Simulation summary

When AgGe₂As₃ (Cc) is calculated with r2SCAN, the elastic modulus c11 is 113 GPa, the elastic modulus c12 is 45.2 GPa, the elastic modulus c13 is 34.9 GPa, the elastic modulus c22 is 114 GPa, the elastic modulus c23 is 37.0 GPa and the elastic modulus c33 is 114 GPa.
When ScPSe₂S₂ (P1̄) is calculated with r2SCAN+rVV10, the scandium 3d occupation number per atom is 1.6, the VBM-referenced center of mass of the occupied Sc 3d partial DOS is -2.29 eV, the phosphorus 3p occupation number per atom is 2.9, the selenium 4p occupation number per atom is 4.4, the VBM-referenced center of mass of the occupied Se 4p partial DOS is -2.01 eV and the sulfur 3p occupation number per atom is 4.6.
When C17H18O3 (P-1) is calculated with r2SCAN+rVV10 shifted to the HSE06 gap, the long-wavelength limit of the optical refractive index n∞ is 1.74, the clamped-ion dielectric permittivity ε(∞) is 3.02, the refractive index n (λ = 589 nm) is 1.78, the birefringence in the long-wavelength limit is 0.295, the birefringence at 589 nm is 0.347 and the Vd is 22.
We ran r2SCAN+U on monoclinic NiWO₄ and found that its effective mass of electrons along the crystallographic c axis is 1.4 mₑ, its me* along b is 3.2 mₑ and its electron effective mass along a is 20 mₑ.